Calculated properties

r2SCAN meta-GGA predicts that Sc3Ge2 (R-3, #148) has a resistivity times mean free path along worst axis of 58.5 ×10⁻¹⁶ Ω m².
r²SCAN+rVV10 gives InSnSe (I4/mmm, #139) a wavelength (dip in reflectance) of 410 nm and a reflectance (dip in reflectance) of 51 %.
r2SCAN meta-GGA predicts that CdIn5Ga4 (P4/mmm) has a colour CIELAB (L*) of 96, a colour CIELAB (a*) of 0.00, a colour CIELAB (b*) of 0.00 and a colour CIELAB (C*) of 0.00.
r2SCAN meta-GGA predicts that YAu7Zn5 (Imm2, #44) has a colour CIELAB (L*) of 87, a colour CIELAB (a*) of -1, a colour CIELAB (b*) of 4 and a colour CIELAB (C*) of 4.